Simulation summary

compound; space group; system; method; remark; result
As1 Cu2 Ga6 P3 Te4; Fmm2, no. 42; -; PET-MAD-S 1.6+D3(BJ) (machine-learned potential); -; volume 23.5 Å³/atom
Ga1 Ge1 In7 P7; P1, no. 1; far pair; DFT-PBEsol; doubtful; "net spin moment of the cell 0.107 μB; largest spin moment on one atom 0.021 μB"